First-principles data

| Formula | System | Functional | Remark | Result |
|---|---|---|---|---|
| H-covered Si(110) | neutral Ga atom on Si's site, 1.25 nm² cell | HSE06-D3(BJ)//r2SCAN+rVV10 | its electronic state is in doubt; its k-points omit Γ, so the gap may be too wide | calculated gap between the highest occupied and lowest unoccupied slab levels, with Ga in the sixth atomic layer 0.12 eV; highest occupied level of the slab (with Ga in the sixth atomic layer, relative to vacuum) -5.11 eV; lowest unoccupied level of the slab (with Ga in the sixth atomic layer, relative to vacuum) -5.00 eV |
| Si(100)-(2×1), with one H on each dimer atom | reaction Si-H* + B(OEt)3 → Si-B(OEt)2* + EtOH (ligand exchange on a hydrogen-ended surface), 1.18 nm² cell | HSE06-D3(BJ)//r2SCAN+rVV10 | its k-points omit Γ, so the gap may be too wide | calculated gap between the highest occupied and lowest unoccupied levels of the unreacted thin slab (surface states included) 2.12 eV; E_HOMO (slab, vs. vacuum, before reaction) -5.50 eV; E_LUMO of the slab vs. vacuum (before the step) -3.38 eV; calculated energy gap of the thin slab including surface states at the reaction's saddle point 2.08 eV; calculated electronic gap of the thin slab model with its surface states following the reaction and release of any volatile product 2.12 eV; post-reaction HOMO level of the slab relative to E_vac (any gaseous by-product removed) -4.97 eV |
| α-quartz SiO₂(101̄0) with a vicinal silanol density of 7.6 nm⁻² | etch step (*O)3SiF + HF(g) + HF(g) → (*O)2SiF2 + *OH + HF(g) (HF breaking the Si-O back bond, with a second HF as the proton's relay), 1.31 nm² cell | HSE06-D3(BJ)//r2SCAN+rVV10 | the reference surface relaxed to a lower form | calculated gap between the highest occupied and lowest unoccupied levels of the thin slab before reaction, including surface states 7.34 eV; HOMO level of the slab before the etch step (E_vac = 0) -9.11 eV; energy of the lowest unoccupied state of the initial slab, referenced to vacuum -1.77 eV; calculated E_gap (thin slab, incl. surface states, TS) 7.36 eV; calculated E_LUMO − E_HOMO of the reacted thin slab (surface states counted, any gas product removed) 7.46 eV; E_HOMO of the reacted slab (E_vac = 0, any gas product removed) -9.42 eV |
| (0001)-oriented beta-Si₃N₄ with surface concentrations of 6.0 NH₂/nm2 and 6.0 NH/nm2 | reaction N-H* + Ga(NMe2)3 → N-Ga(NMe2)2* + HNMe2 (first ligand exchange), 1.50 nm² cell | HSE06-D3(BJ)//r2SCAN+rVV10 | - | calculated gap between the highest occupied and lowest unoccupied levels of the unreacted thin slab (surface states included) 4.14 eV; E_HOMO (slab, vs. vacuum, before reaction) -4.86 eV; E_LUMO of the slab vs. vacuum (before the step) -0.73 eV; calculated energy gap of the thin slab including surface states at the reaction's saddle point 4.16 eV; calculated electronic gap of the thin slab model with its surface states following the reaction and release of any volatile product 4.07 eV; post-reaction HOMO level of the slab relative to E_vac (any gaseous by-product removed) -4.90 eV |
| hydroxylated β-Ga₂O₃(010) with surface densities of 5.8 nm⁻² terminal OH and 5.8 nm⁻² bridging OH | etch step HF(g) → F (on 1 Ga) + H (on 1 O) (HF splitting its H-F bond, starting over Ga and O), 1.37 nm² cell | HSE06-D3(BJ)//r2SCAN+rVV10 | - | calculated gap between the highest occupied and lowest unoccupied levels of the thin slab before reaction, including surface states 4.62 eV; HOMO level of the slab before the etch step (E_vac = 0) -7.80 eV; energy of the lowest unoccupied state of the initial slab, referenced to vacuum -3.17 eV; calculated E_gap (thin slab, incl. surface states, TS) 4.64 eV; calculated electronic gap of the thin slab model with surface-bound products, counting surface states 4.66 eV |
| clean AlN(11-20) | neutral As atom on N's site, 1.07 nm² cell | HSE06-D3(BJ)//r2SCAN+rVV10 | its k-points omit Γ, so the gap may be too wide | calculated gap of the thin slab with its surface states (with As in the fifth atomic layer) 3.94 eV; highest occupied level of the slab (with As in the fifth atomic layer, relative to vacuum) -5.78 eV; lowest unoccupied level of the slab (with As in the fifth atomic layer, relative to vacuum) -1.84 eV |
| 4H-SiC(0001) with a monolayer of H (one on each outermost Si atom) | etch step (*C)3Si• + SF4(g) → (*C)3SiF + SF3(g) (the dangling bond taking F from SF4), 0.98 nm² cell | HSE06-D3(BJ)//r2SCAN+rVV10 | a structure isn't fully relaxed; on the hexagonally stacked one of this polytype's two terraces | calculated E_LUMO − E_HOMO of the reacted thin slab (surface states counted, any gas product removed) 3.42 eV; E_HOMO of the reacted slab (E_vac = 0, any gas product removed) -6.71 eV; vacuum-aligned lowest unoccupied level of the product slab, free of gaseous products -3.29 eV |
| clean In₀.₅Ga₀.₅As(110) | etch step *AsH + HF(g) → F (on 1 In) + *AsH-H (HF splitting its H-F bond; once the site has reacted with 1 HF), 1.46 nm² cell | HSE06-D3(BJ)//r2SCAN+rVV10 | its k-points omit Γ, so the gap may be too wide; the alloy is an ordered stand-in; the saddle covers only a later part of the step | calculated E_gap (thin slab, incl. surface states, TS) 2.01 eV |
| AlN(101̄0) slab, otherwise clean | reaction C2H5* + H* → C2H6(g) (recombinative desorption) at two top atoms that face each other across a trough (Al-C2H5 and N-H), 1.23 nm² cell | HSE06-D3(BJ)//r2SCAN+rVV10 | its k-points omit Γ, so the gap may be too wide; the saddle covers only part of the step | calculated energy gap of the thin slab including surface states at the reaction's saddle point 3.78 eV |
| a-Si₂N₂O with coverages of 1.7 nm⁻² for NH₂, 3.4 nm⁻² for OH and 3.4 nm⁻² for NH | etch step (*NH)2(*O)SiF + HF(g) + HF(g) → (*NH)2SiF2 + *OH + HF(g) (HF breaking the Si-O back bond, with a second HF as the proton's relay), at the Si that starts bonded to F at 1.59, O at 1.64, N at 1.69 and N at 1.71 Å, whose 1.64 Å bond breaks, 1.18 nm² cell | HSE06-D3(BJ)//r2SCAN+rVV10 | its edge-sharing tetrahedra may be unusually reactive; one patch of a glass that a learned potential made; one site of one small amorphous model; the surface is metastable, as it has a lower form | calculated E_LUMO − E_HOMO of the reacted thin slab (surface states counted, any gas product removed) 5.21 eV; E_HOMO of the reacted slab (E_vac = 0, any gas product removed) -6.37 eV; vacuum-aligned lowest unoccupied level of the product slab, free of gaseous products -1.16 eV |
| Cl-terminated Si₀.₅Ge₀.₅(100)-(2×1) with one Cl per dimer atom | etch step (*Ge)GeCl3 + *Si-Cl → *Ge-*Si + GeCl4(g), where the two that stay were already bonded before the step (GeCl4 leaving, with a neighbour's Cl; once the site has reacted with 2 HCl), at the Ge that starts bonded to Cl at 2.15, Cl at 2.15, Cl at 2.16 and Ge at 2.49 Å, whose 2.49 Å bond breaks, 1.22 nm² cell | HSE06-D3(BJ)//r2SCAN+rVV10 | includes the strain of a crowded layer; its k-points omit Γ, so the gap may be too wide; may include the relief of strain in an etched pit; one random arrangement of the alloy | calculated E_LUMO − E_HOMO of the reacted thin slab (surface states counted, any gas product removed) 1.28 eV; E_HOMO of the reacted slab (E_vac = 0, any gas product removed) -6.16 eV; vacuum-aligned lowest unoccupied level of the product slab, free of gaseous products -4.89 eV |
| (2×1) Ge(100) with one hydrogen atom chemisorbed on each atom of the surface dimers | etch step F2(g) → F (on a further Ge) + F (on the site's neighbour H), with the surface's Ge-H (the named bond) parted, which frees HF (the first reaction of F2 near the Ge-H end group's bond of (*Ge)2(*GeH)GeH), 1.28 nm² cell | HSE06-D3(BJ)//r2SCAN+rVV10 | its k-points omit Γ, so the gap may be too wide | calculated gap between the highest occupied and lowest unoccupied levels of the thin slab before reaction, including surface states 1.74 eV; HOMO level of the slab before the etch step (E_vac = 0) -5.11 eV; energy of the lowest unoccupied state of the initial slab, referenced to vacuum -3.36 eV; calculated electronic gap of the thin slab model with surface-bound products, counting surface states 1.06 eV |
| hydroxylated α-Al2O3(0001), with 15.3 bridging OH per nm² | reaction O-H* + Ta(OEt)5 → O-Ta(OEt)4* + EtOH (first ligand exchange), 1.37 nm² cell | HSE06-D3(BJ)//r2SCAN+rVV10 | - | calculated gap between the highest occupied and lowest unoccupied levels of the unreacted thin slab (surface states included) 5.60 eV; E_HOMO (slab, vs. vacuum, before reaction) -6.36 eV; E_LUMO of the slab vs. vacuum (before the step) -0.76 eV; calculated electronic gap of the thin slab model with its surface states following the reaction and release of any volatile product 5.16 eV; post-reaction HOMO level of the slab relative to E_vac (any gaseous by-product removed) -5.75 eV; lowest unoccupied energy level of the product slab with respect to vacuum, without any gaseous by-product -0.59 eV |
| pristine rutile GeO₂(110) | etch step *Ge + *OH + HBr(g) → *Ge-Br + H2O(g) (HBr turning OH into H2O; once the site has reacted with 1 HBr), 1.07 nm² cell | HSE06-D3(BJ)//r2SCAN+rVV10 | sensitive to the slab's thickness | calculated gap between the highest occupied and lowest unoccupied levels of the thin slab before reaction, including surface states 3.07 eV; HOMO level of the slab before the etch step (E_vac = 0) -8.55 eV; energy of the lowest unoccupied state of the initial slab, referenced to vacuum -5.48 eV; calculated E_gap (thin slab, incl. surface states, TS) 3.18 eV; calculated E_LUMO − E_HOMO of the reacted thin slab (surface states counted, any gas product removed) 2.66 eV; E_HOMO of the reacted slab (E_vac = 0, any gas product removed) -8.60 eV |
| hydroxylated m-ZrO₂(1̄11) (2.3 terminal OH, 2.3 bridging OH and 2.3 H₂O nm⁻²) | reaction O-H* + MoO2Cl2 → O-MoO2Cl* + HCl (first ligand exchange), 1.33 nm² cell | HSE06-D3(BJ)//r2SCAN+rVV10 | other bonds change too | calculated electronic gap of the thin slab model with its surface states following the reaction and release of any volatile product 3.91 eV; post-reaction HOMO level of the slab relative to E_vac (any gaseous by-product removed) -7.77 eV; lowest unoccupied energy level of the product slab with respect to vacuum, without any gaseous by-product -3.86 eV |
| hydroxylated monoclinic HfO2(001), with 7.6 bridging OH per nm² | reaction O-AlMeCl* + H2O → O-AlCl(OH)* + CH4 (co-reactant's ligand exchange; following O-H* + AlMe2Cl → O-AlMeCl* + CH4; the grafted Al is bonded to two O and one OH of the surface), 1.06 nm² cell | HSE06-D3(BJ)//r2SCAN+rVV10 | - | calculated gap between the highest occupied and lowest unoccupied levels of the unreacted thin slab (surface states included) 5.11 eV; E_HOMO (slab, vs. vacuum, before reaction) -7.44 eV; E_LUMO of the slab vs. vacuum (before the step) -2.34 eV; calculated electronic gap of the thin slab model with its surface states following the reaction and release of any volatile product 5.66 eV; post-reaction HOMO level of the slab relative to E_vac (any gaseous by-product removed) -7.97 eV; lowest unoccupied energy level of the product slab with respect to vacuum, without any gaseous by-product -2.32 eV |
| clean GaAs(110) | etch step *GaCl + Cl2(g) → *GaCl-Cl + Cl (on 1 As), where Cl is shared with Ga (Cl2 splitting its Cl-Cl bond; once the site has reacted with 1 Cl2), 1.35 nm² cell | r2SCAN+rVV10 | its k-points omit Γ, so the gap may be too wide; the molecule first splits at other atoms; the saddle covers only a later part of the step | calculated E_gap (thin slab, incl. surface states, TS) 1.59 eV |
| pristine InP(110) | reaction InCl(g) → InCl* (adsorption of a growth species), 1.47 nm² cell | HSE06-D3(BJ)//r2SCAN+rVV10 | its k-points omit Γ, so the gap may be too wide | calculated HOMO–LUMO gap of the slab, surface states included, before adsorption 2.37 eV; pre-adsorption slab HOMO vs. E_vac -5.83 eV; vacuum-aligned LUMO of the slab without the adsorbate -3.46 eV; calculated slab energy gap incl. surface states, molecule adsorbed 2.25 eV; HOMO energy of the slab with the adsorbed molecule vs. vacuum -5.73 eV; E_LUMO of the slab after adsorption, referenced to the vacuum level -3.48 eV |
| H-covered AlN(0001) | neutral Sb atom on N's site, H on three top atoms in four, 1.00 nm² cell | r2SCAN+rVV10 | includes a rearrangement of the surface; its k-points omit Γ, so the gap may be too wide | calculated gap between the highest occupied and lowest unoccupied slab levels, with Sb in the sixth atomic layer 3.53 eV |
| GaN(101̄0) with every surface Ga capped by one NH₂ and every surface N by one H | reaction N-H* + SiH3(NiPr2) → N-SiH3* + HNiPr2 (first ligand exchange), 0.99 nm² cell | HSE06-D3(BJ)//r2SCAN+rVV10 | - | calculated gap between the highest occupied and lowest unoccupied levels of the unreacted thin slab (surface states included) 3.57 eV; E_HOMO (slab, vs. vacuum, before reaction) -5.75 eV; E_LUMO of the slab vs. vacuum (before the step) -2.18 eV; calculated electronic gap of the thin slab model with its surface states following the reaction and release of any volatile product 3.58 eV; post-reaction HOMO level of the slab relative to E_vac (any gaseous by-product removed) -5.98 eV; lowest unoccupied energy level of the product slab with respect to vacuum, without any gaseous by-product -2.40 eV |
| clean GaP(110) | etch step *GaBr2 + Br2(g) → *GaBr2-Br + Br (on 1 P), where Br is shared with Ga (Br2 splitting its Br-Br bond; once the site has reacted with 2 Br2), 1.25 nm² cell | HSE06-D3(BJ)//r2SCAN+rVV10 | its k-points omit Γ, so the gap may be too wide; the molecule first splits at other atoms; the saddle covers only a later part of the step | calculated E_gap (thin slab, incl. surface states, TS) 2.32 eV |
| bare bixbyite Y₂O₃(111) slab | etch step CH3Cl(g) → CH3 (on 1 O) + Cl (on 3 Y) (CH3Cl breaking its C-Cl bond), 1.94 nm² cell | HSE06-D3(BJ)//r2SCAN+rVV10 | - | calculated gap between the highest occupied and lowest unoccupied levels of the thin slab before reaction, including surface states 4.36 eV; HOMO level of the slab before the etch step (E_vac = 0) -6.38 eV; energy of the lowest unoccupied state of the initial slab, referenced to vacuum -2.01 eV; calculated E_gap (thin slab, incl. surface states, TS) 2.05 eV; calculated electronic gap of the thin slab model with surface-bound products, counting surface states 4.39 eV |
| adsorbate-free anatase TiO₂(101) | reaction AlMe3 → AlMe2* + Me* (dissociative adsorption), 1.16 nm² cell | HSE06-D3(BJ)//r2SCAN+rVV10 | - | calculated gap between the highest occupied and lowest unoccupied levels of the unreacted thin slab (surface states included) 4.04 eV; E_HOMO (slab, vs. vacuum, before reaction) -8.58 eV; E_LUMO of the slab vs. vacuum (before the step) -4.54 eV; calculated energy gap of the thin slab including surface states at the reaction's saddle point 2.95 eV; calculated E_gap (thin slab, incl. surface states, products adsorbed) 2.85 eV |
| monolayer WSe2 | etch step Cl2(g) → Cl (held as an anion, near the surface but with no covalent bond to it) + Cl (on 1 Se) (Cl2 breaking its Cl-Cl bond), 1.51 nm² cell | HSE06-D3(BJ)//r2SCAN+rVV10 | its k-points omit Γ, so the gap may be too wide | calculated gap between the highest occupied and lowest unoccupied levels of the thin slab before reaction, including surface states 2.17 eV; HOMO level of the slab before the etch step (E_vac = 0) -5.55 eV; energy of the lowest unoccupied state of the initial slab, referenced to vacuum -3.38 eV; calculated E_gap (thin slab, incl. surface states, TS) 0.71 eV; calculated electronic gap of the thin slab model with surface-bound products, counting surface states 0.80 eV |